Calculated properties

| compound | space group | method | result |
|---|---|---|---|
| Np3Si2 | P4/mbm, #127 | r2SCAN meta-GGA | net spin moment with SOC 13.14 μB per formula unit |
| RhSi2O(PO4)3 | P321 | r2SCAN shifted to the HSE06 gap | ordinary refractive index at 589 nm 1.63; refractive index for 589 nm light polarised parallel to the c-axis 1.65 |